* N penetration into Ti5Si3(0001) (Si/Ti termination), 4.2 N/nm² adlayer (2/cell), weakest-bound atom, subsurface ≤ 2.15 Å deep → 2.15–4.3 Å deep, most stable site of each range, rest on the surface: r2SCAN+rVV10 + harmonic transition-state theory on rescaled rev-vdW-DF2 geometries and vibrations (remark: not checked against measurements; the slab may have a lower magnetic state) decimal logarithm of the rate constant k in reciprocal seconds at 200 °C -17.0, decimal logarithm of the rate constant k in reciprocal seconds at 300 °C -11.8, decimal logarithm of the rate constant k in reciprocal seconds at 400 °C -8.1